DFT results

Within DFT (PBEsol), the band of the Si-O stretch of OH bonded to Si (mixed with the bend of OH bonded to Si; motion of the slab's own bonds; the lower in wavenumber of 2 such; one mode per cell) at the reacting site before the step O-MoCl4* + SiH4 → O-MoHCl3* + SiH3Cl (earlier: MoCl5 binds at O-H and loses Cl as HCl) on α-cristobalite SiO2(101) surface with 4.9 single silanol groups per nm² (1.6 nm² cell) (remark: such values missed their lab check in r2SCAN+rVV10) is found to have a harmonic normal-mode frequency of 903 cm-1.